NbWTiC₃ in P3m1, trigonal
functional: HSE06 hybrid DFT
remark: without LO-TO splitting
highest optical phonon frequency at Γ: 725 cm-1

BeZn₄Se₂Te₃ in Cm, monoclinic, at 1 GPa
functional: evGW0@r2SCAN
computed band-gap energy: 2.68 eV

BaAgO4 in P-1
functional: LC-ωPBE
compression modulus: 56 GPa

NbCo₅ in Cmmm, orthorhombic
functional: MACE-MPA-0 (machine-learned potential)
remark: without LO-TO splitting
highest optical phonon frequency at Γ: 236 cm-1

Rh₂NiCu₄ in I4/mmm, tetragonal
functional: HSE06 hybrid DFT
remark: doubtful: the cell isn't fully relaxed
computed band-gap energy: 0.00 eV

Au₂CdSnTe₄ in I4̄2m, tetragonal
functional: r2SCAN+SOC
density of states N(E) averaged over approximately EF ± 0.2 eV: 0.068 states/eV per atom

Ba₃SrHf₂Se₆S₂ in C2, monoclinic
functional: DFT (PBEsol)
remark: doubtful
hole effective mass (harmonic mean over directions): 0.942 m₀

RbNa2BN2 in I4/mmm, on the lattice of KNa2BN2
functional: DFT (PBEsol)
computed minimum direct energy gap: 2.694 eV

In2Al2N3As in Cm
functional: r2SCAN meta-GGA
theoretical density: 5.346 g/cm3
⟨dNN⟩: 2.032 Å
a: 12.81 Å
lattice constant b: 3.538 Å
length of lattice vector c: 6.092 Å
conventional-cell β: 115.6 °

TaTiN₂ in Pmma, orthorhombic
functional: DFT (PBEsol)
theoretical density: 10.50 g/cm3
⟨dNN⟩: 2.171 Å
a: 5.570 Å
lattice constant b: 2.897 Å
length of lattice vector c: 5.032 Å
average of the 6 shortest interatomic distances from the Ti site: 2.170 Å

Zr₅TaAl₃C₃ in Cm, monoclinic
functional: r2SCAN meta-GGA
formation energy per atom: -0.74 eV per atom

LiCuGa₂Se₄ in I4̄, tetragonal, -0.75% strain applied along the [110] axis
functional: DFT (PBEsol)
remark: without LO-TO splitting
highest optical phonon frequency at Γ: 378 cm-1

KNa₂TlBrCl₃ in Pm, monoclinic, (001) plane strained biaxially by -3%
functional: DFT (PBEsol)
strain-induced change in total energy: 4.629 meV atom⁻¹
average in-plane stress (σxx + σyy)/2 (tensile > 0): -0.931 GPa

LiCd₂AlO₄ in I4̄2m, tetragonal
functional: MACE-MPA-0 (machine-learned potential)
Hill shear modulus: 31.55 GPa
Young's modulus (Voigt–Reuss–Hill average): 83.79 GPa
elastic stiffness coefficient c11: 101.2 GPa
elastic stiffness coefficient c12: 58.59 GPa
elastic stiffness coefficient c13: 75.32 GPa
elastic stiffness coefficient c33: 124.5 GPa

MgLuNO in P4/mmm, tetragonal
functional: r2SCAN meta-GGA
volume: 11.9 A^3/atom

dipotassium disulfide in P6̄m2, hexagonal
functional: r2SCAN meta-GGA
remark: without LO-TO splitting
highest optical phonon frequency at Γ: 449 cm-1